{"compound": "4H-silicon carbide", "space_group": "P63mc", "system": "Ag_{C}, 4H polytype, C(h) site, q = +3, no phonon-carrier scattering, directionally averaged", "method": "PBEsol (partly with r2SCAN force constants) + T-matrix and Boltzmann transport", "remark": "the same calculation in r2SCAN missed its lab check on dopants that give free carriers; the defect's scattering is probably a little low; from a small supercell, whose images affect the defect strongly", "defect density required to reduce the lattice thermal conductivity by 10% at 300 K [cm⁻³]": 2.6e+18, "defect density required to reduce the lattice thermal conductivity by 50% at 300 K [cm⁻³]": 4.4e+19}
{"compound": "carbon", "space_group": "Fd-3m", "system": "Ce_{C}, q = +2, without phonon-carrier scattering", "method": "PBEsol (partly with r2SCAN force constants) + T-matrix and Boltzmann transport", "remark": "the same calculation in r2SCAN missed its lab check on dopants that give free carriers; from a small supercell, whose images affect the defect strongly", "defect density required to reduce the lattice thermal conductivity by 10% at 300 K [cm⁻³]": 9e+17, "defect density required to reduce the lattice thermal conductivity by 50% at 300 K [cm⁻³]": 1.3e+19}
{"compound": "diamond-cubic germanium", "system": "Cu_{i}, q = +1, without phonon-carrier scattering", "method": "r2SCAN + T-matrix and Boltzmann transport", "remark": "this method missed its lab check on dopants that give free carriers; rough, as an atom is too loosely held to be harmonic", "defect density required to reduce the lattice thermal conductivity by 10% at 300 K [cm⁻³]": 2.2e+19, "defect density required to reduce the lattice thermal conductivity by 50% at 300 K [cm⁻³]": 3.9e+20}
{"compound": "wurtzite aluminum nitride", "space_group": "P63mc", "system": "Br_{N}, direction-averaged, defect charge +2, carrier-phonon scattering not included", "method": "r2SCAN + T-matrix and Boltzmann transport", "remark": "this method missed its lab check on dopants that give free carriers; the defect's scattering is probably a little low", "defect density required to reduce the lattice thermal conductivity by 10% at 300 K [cm⁻³]": 2.7e+18, "defect density required to reduce the lattice thermal conductivity by 50% at 300 K [cm⁻³]": 4.6e+19}
{"compound": "indium gallium zinc oxide", "space_group": "R3m", "system": "S_{O}, ordered structure, O site coordinated by 1 Ga and 3 Zn, neutral charge state, directionally averaged", "method": "HSE06 (partly with r2SCAN force constants) + T-matrix and Boltzmann transport", "remark": "the same calculation in r2SCAN missed its lab check; the real, disordered material conducts heat much less well", "defect density required to reduce the lattice thermal conductivity by 10% at 300 K [cm⁻³]": 6.5e+19}
{"compound": "α-Ga2O3", "space_group": "R-3c", "system": "C on O's site, charge +4, C relaxed off the site, like an interstitial beside a vacancy, no free-carrier scattering, averaged over directions", "method": "PBEsol (partly with r2SCAN force constants) + T-matrix and Boltzmann transport", "remark": "the same calculation in r2SCAN missed its lab check on dopants that give free carriers; the defect's scattering is probably a little low", "defect density required to reduce the lattice thermal conductivity by 10% at 300 K [cm⁻³]": 1.1e+19, "defect density required to reduce the lattice thermal conductivity by 50% at 300 K [cm⁻³]": 1.8e+20}
{"compound": "corundum (alumina)", "system": "Ni_{i}, orientation-averaged, defect charge +2, spin moment 2 μ_B, neglecting scattering by free electrons and holes", "method": "PBEsol (partly with r2SCAN force constants) + T-matrix and Boltzmann transport", "remark": "the same calculation in r2SCAN missed its lab check on dopants that give free carriers; the defect's scattering is probably a little low; leaves out scattering by the defect's spin or reorientation", "defect density required to reduce the lattice thermal conductivity by 10% at 300 K [cm⁻³]": 3.3e+19, "defect density required to reduce the lattice thermal conductivity by 50% at 300 K [cm⁻³]": 5.5e+20}
{"compound": "wurtzite gallium nitride", "system": "Si_{N}, direction-averaged, defect charge -1, carrier-phonon scattering not included", "method": "HSE06 (partly with r2SCAN force constants) + T-matrix and Boltzmann transport", "remark": "the same calculation in r2SCAN missed its lab check on dopants that give free carriers; the defect's scattering is probably a little low; the change in the bonds probably reaches beyond the atoms calculated", "defect density required to reduce the lattice thermal conductivity by 10% at 300 K [cm⁻³]": 8.5e+18, "defect density required to reduce the lattice thermal conductivity by 50% at 300 K [cm⁻³]": 1.3e+20}
{"compound": "zinc-blende GaAs", "space_group": "F-43m", "system": "Ti on Ga's site, charge +1, no free-carrier scattering", "method": "PBEsol (partly with r2SCAN force constants) + T-matrix and Boltzmann transport", "remark": "the same calculation in r2SCAN missed its lab check on dopants that give free carriers; the defect's scattering is probably a little low; from a small supercell, whose images affect the defect strongly", "defect density required to reduce the lattice thermal conductivity by 10% at 300 K [cm⁻³]": 1.2e+19, "defect density required to reduce the lattice thermal conductivity by 50% at 300 K [cm⁻³]": 1.9e+20}